Computed values

compound	space group	case	lab value	functional	remark	result
MgZn₅O₆	#21	-	-	vdW-DF-cx	-	directional harmonic mean hole mass ⟨1/m_h*⟩⁻¹ 0.573 m₀
CdS	R3m	at 3 GPa	CdS (wurtzite, P63mc) at ambient pressure: hole mass = 0.8 m_e	r2SCAN+SOC	-	directional harmonic mean hole mass ⟨1/m_h*⟩⁻¹ 0.415 m₀
MgHfTiO₅	#36	under biaxial strain of +2.4% in the (001) plane, other dimensions fixed	-	r2SCAN	-	directional harmonic mean hole mass ⟨1/m_h*⟩⁻¹ 1.060 m₀; elastic strain energy 17.52 meV/atom; mean in-plane stress (negative in compression) 9.363 GPa
In2TeSe	P63mc	-	-	mTASK	-	directional harmonic mean hole mass ⟨1/m_h*⟩⁻¹ 0.360 m₀
C₂₀H₁₃Br₂P	#2	-	-	LDA	doubtful	directional harmonic mean hole mass ⟨1/m_h*⟩⁻¹ 5.827 m₀
Xe	Im-3m	+1.2% shear strain between [001] and [110]	-	rVV10	doubtful	directional harmonic mean hole mass ⟨1/m_h*⟩⁻¹ 1.183 m₀
BaSr₂Ca₃O₆	#5	-	-	r2SCAN+rVV10	-	directional harmonic mean hole mass ⟨1/m_h*⟩⁻¹ 2.257 m₀
Rb4NaInLi2Te4	I-42m	-	-	TASK	-	directional harmonic mean hole mass ⟨1/m_h*⟩⁻¹ 0.801 m₀
C4H12Br4FeAs	F-43m	at 1 GPa	-	mBEEF	-	directional harmonic mean hole mass ⟨1/m_h*⟩⁻¹ 1.145 m₀; max. atomic spin moment m_s 3.853 μB
CuCN	P6mm	-	-	rev-vdW-DF2	-	directional harmonic mean hole mass ⟨1/m_h*⟩⁻¹ 2.267 m₀; 50th-percentile optical transition energy 4.118 eV
CsNaO2	C2/c	-	-	LAK	-	directional harmonic mean hole mass ⟨1/m_h*⟩⁻¹ 2.848 m₀
Sr₂BiI	#166	-	-	r2SCAN	-	directional harmonic mean hole mass ⟨1/m_h*⟩⁻¹ 0.456 m₀; Hill shear modulus 13.65 GPa; polycrystalline Young's modulus (Hill) 34.09 GPa; c11 45.53 GPa; c12 14.54 GPa
Sn3HfO8	C222	-	-	PBEsol	doubtful: two programs disagree under PBEsol	directional harmonic mean hole mass ⟨1/m_h*⟩⁻¹ 2.882 m₀
C₁₆H₁₂Se₂	#14	-	-	mBEEF	-	directional harmonic mean hole mass ⟨1/m_h*⟩⁻¹ 4.234 m₀
GaSbO₄	#30	-	-	r2SCAN	doubtful	directional harmonic mean hole mass ⟨1/m_h*⟩⁻¹ 1.733 m₀
AlAsSiS	#156	under biaxial strain of +1% in the (0001) plane, other dimensions fixed	-	rev-vdW-DF2	-	directional harmonic mean hole mass ⟨1/m_h*⟩⁻¹ 0.424 m₀; 50th-percentile optical transition energy 4.425 eV; elastic strain energy 1.998 meV/atom; mean in-plane stress (negative in compression) 1.443 GPa
SiO2	P212121	+1% biaxial strain in the (001) plane	-	PBEsol	-	directional harmonic mean hole mass ⟨1/m_h*⟩⁻¹ 1.728 m₀; elastic strain energy -0.031 meV/atom; mean in-plane stress (negative in compression) 0.382 GPa
Cs₂SrCdSb₂	#115	-	-	MS2	-	directional harmonic mean hole mass ⟨1/m_h*⟩⁻¹ 0.639 m₀
In₃Al₂As₃Sb₂	#44	-	-	mBEEF	-	directional harmonic mean hole mass ⟨1/m_h*⟩⁻¹ 0.119 m₀; 50th-percentile optical transition energy 3.910 eV
C17H22B10	P-1	-	-	HSE06+D3	doubtful	directional harmonic mean hole mass ⟨1/m_h*⟩⁻¹ 5.638 m₀
cubic SrSnO3	Pm-3m	+3% biaxial strain in the (111) plane, other dimensions held	-	AM05	-	directional harmonic mean hole mass ⟨1/m_h*⟩⁻¹ 1.135 m₀; elastic strain energy 24.27 meV/atom; mean in-plane stress (negative in compression) 9.333 GPa
NaMg2AlSeS3	Cm	+1% biaxial strain in the (010) plane	-	mTASK	doubtful	directional harmonic mean hole mass ⟨1/m_h*⟩⁻¹ 2.387 m₀
SnGa₄S₇	#7	under biaxial strain of -2% in the (001) plane	-	r2SCAN	-	directional harmonic mean hole mass ⟨1/m_h*⟩⁻¹ 1.223 m₀; elastic strain energy 6.165 meV/atom; mean in-plane stress (negative in compression) -2.024 GPa
Ga₅Al₃As₈	#160	uniaxially strained by +1% along [112̄0]	-	PBEsol	-	directional harmonic mean hole mass ⟨1/m_h*⟩⁻¹ 0.128 m₀; elastic strain energy 0.723 meV/atom; uniaxial tensile stress (negative in compression) 1.072 GPa
MgIn₂HfO₆	#148	uniaxially strained by -1.5% along [11̄00]	-	optB88-vdW	doubtful	directional harmonic mean hole mass ⟨1/m_h*⟩⁻¹ 1.635 m₀
C₁₆H₁₁IS	#1	-	-	rVV10	doubtful	directional harmonic mean hole mass ⟨1/m_h*⟩⁻¹ 3.235 m₀
Ca₂AlGaSn₂H₂	#156	-	-	SG4	doubtful: the gap is so narrow that the bands may be inverted	directional harmonic mean hole mass ⟨1/m_h*⟩⁻¹ 0.120 m₀
HgN6	P21/c	-	-	r2SCAN+D3(BJ)	-	directional harmonic mean hole mass ⟨1/m_h*⟩⁻¹ 2.476 m₀
Ag2GeS3	Cmc21	+2.4% biaxial strain in the (100) plane	-	LDA	-	directional harmonic mean hole mass ⟨1/m_h*⟩⁻¹ 1.078 m₀
Ca2SnO4	Pbam	-1.5% biaxial strain in the (010) plane	-	PBEsol+D3(BJ)	doubtful	directional harmonic mean hole mass ⟨1/m_h*⟩⁻¹ 1.796 m₀
Sn2S3Se	C2/m	+2% biaxial strain in the (001) plane, other dimensions held	-	rev-vdW-DF2	doubtful	directional harmonic mean hole mass ⟨1/m_h*⟩⁻¹ 0.921 m₀
B₆AlPSb₆	#44	-	-	PBEsol	-	directional harmonic mean hole mass ⟨1/m_h*⟩⁻¹ 0.210 m₀